MgZn2S2Te (Imm2), (100) surface, 10.0 Å film by PBEsol+D3(BJ) (remark: doubtful: it includes the strain energy of another functional's geometry) => surface energy 0.58 J/m2
Al3 Cu2 Hf3 Rh1 (P31m) by HSE => density of states within about 0.4 eV of the Fermi energy 0.479 states/eV per atom
Ba5Ga2Bi5 (C2/m) by GGA-PBEsol => V/N 36.1 Å3/atom
Al1 Ca1 Pt2 Sc1 (I-4m2), (100) surface plane, film thickness 10.4 Å by HSEsol => work function 3.49 eV
Ga1 Ge1 Ir2 Sr2 (P4mm), Zn incorporated on the Ge sublattice (Zn_{Ge}), sublattice concentration 1/4 by LDA => density of states within about 0.4 eV of the Fermi energy 0.425 states/eV per atom
Bi2 F12 Zn1, neutral missing F atom (v_{F}) (site 1 of 6) in a sheet, calculated in a cell of 30 atoms by r²SCAN (remark: doubtful) => VBM depth below vacuum 8.37 eV
Mo2 Nb3 W1 (Cmmm), neutral missing Nb atom (v_{Nb}) (next to 6 Mo and 2 Nb), 24-atom host supercell, chemical potentials taken from the elemental phases by HSE (remark: doubtful: it includes the strain energy of another functional's geometry) => formation enthalpy 4.67 eV
In2 Sb4 Se4 Te5 (Cm), 2D sheet, thickness of 2 layers by HSEsol => computed E_g^dir 0.648 eV
In2Al2BAs4P (Cm) by HSE => mean shortest distance from P to any other atom 2.234 Å, mean shortest distance from As to any other atom 2.262 Å
ordered Ti3Te0.5Se0.5 (Pm-3) by SG4 => V/N 16.1 Å3/atom
CoC4N2H4Cl2, neutral missing C atom (v_{C}) in a sheet, calculated in a cell of 26 atoms by LDA (remark: doubtful) => work function 4.97 eV
Au2 Mg2 Y1 (I4/mmm) by HSE => density of states within about 0.2 eV of the Fermi energy 0.445 states/eV per atom